compound  system  functional  remark  result
amorphous Si2N2O with 1.7 NH2, 3.4 OH and 3.4 NH per nm²  recoil ejection of NH2 from the surface, kick along the outward normal to the group NH2 as a whole, which has 1 N-Si bond to the surface and whose N lies 0.66 Å below the highest atom, 1.18 nm² cell at 0 K, one trajectory after a recoil of 5.7 eV  r²SCAN molecular dynamics  a learned potential made the glass  change in NH₂ height from 0 to 6.81 fs 0.53 Å; change in NH₂ height from 0 to 15.41 fs 1.02 Å; change in NH₂ height from 0 to 28.91 fs 1.52 Å; change in NH₂ height from 0 to 49.91 fs 2.03 Å
Si(100)-(2×1), with one NH2 and one H on each dimer, and every NH2 on the same side of the row  recoil ejection of NH2 from the surface, NH₂ with 1 N-Si bond to the surface given 4.814 eV of translational energy straight out along the normal, its N starting 0.61 Å under the highest atom, single run in a 1.18 nm² cell at 0 K  r²SCAN molecular dynamics  -  change in NH₂ height from 0 to 7.41 fs 0.53 Å; change in NH₂ height from 0 to 16.19 fs 1.02 Å; change in NH₂ height from 0 to 28.19 fs 1.50 Å; change in NH₂ height from 0 to 46.19 fs 2.04 Å